GGA-PBEsol gives BiSbTe3 in P21/m a formation energy of -0.13 eV per atom.
r2SCAN+D3(BJ) gives In₄TeSeS₂ in Cm, no. 8 a formation energy of -0.64 eV per atom.
PET-OMAD-S (machine-learned potential) predicts that GeSi₅ in Imm2, no. 44 has a formation energy of 0.00 eV per atom.
r²SCAN gives Mg₂Ba₂Se₃S in Pmm2, no. 25 a formation energy of -1.95 eV per atom.
PET-OMAD-S (machine-learned potential) predicts that In2GaBSb2P2 in Pmm2 has a formation energy of 0.07 eV per atom.
rSCAN gives La2CdPbO4Br2 in Amm2 (remark: doubtful: it includes the strain energy of another functional's geometry) a formation energy of -2.46 eV per atom.
optB88-vdW predicts that lanthanum ruthenium bismuth oxide (LaRuBiO₆) in P312, no. 149 (remark: doubtful: it includes the strain energy of another functional's geometry) has a formation energy of -1.98 eV per atom.
r²SCAN gives ZnHgSeTe in R3m, no. 160 a formation energy of -0.42 eV per atom.